HSE06 gives a Be dopant on a Ga site complexed with an In dopant on a Ga site (BeGa–InGa) in monoclinic Ga₂O₃ (charge 0, spin 1/2, on the Ga site with 4 O at a mean 1.84 Å and the Ga site with 6 O at a mean 2.00 Å, about C1 symmetry, nucleus: Ga with 4 O at 1.83 to 1.87 Å, 3.15 Å from the atom with the most spin) (remark: the isotropic part lacks core polarization) a ⁶⁹Ga principal hyperfine coupling constant (smallest in magnitude) of -6.21 MHz, an intermediate-magnitude principal value of the ⁶⁹Ga hyperfine tensor of -7.59 MHz and a ⁶⁹Ga principal hyperfine coupling constant (largest in magnitude) of -7.80 MHz.
HSE06 gives Rh on Ga's site in wurtzite GaN (P63mc) (charge 0, spin 1, about C3v symmetry, nucleus: Ga with 4 N at 1.92 to 1.95 Å, 3.22 Å from the atom with the most spin, mean of 6 alike) (remark: the isotropic part lacks core polarization) a ⁶⁹Ga principal hyperfine coupling constant (smallest in magnitude) of 1.34 MHz, an intermediate-magnitude principal value of the ⁶⁹Ga hyperfine tensor of 3.65 MHz and a ⁶⁹Ga principal hyperfine coupling constant (largest in magnitude) of 5.55 MHz.